Computed values

GW (G0W0@LDA) gives HfSnS3Se (space group P3m1) (+1.2% uniaxial strain along [1-100]) a computed band gap of 1.03 eV.

PBE gives ordered Cd₀.₅Hg₀.₅S (space group Pmm2) (-1% biaxial strain in the (100) plane) an energy relative to the unstrained cell of 1.510 meV/atom and a mean in-plane stress, positive in tension of -0.812 GPa.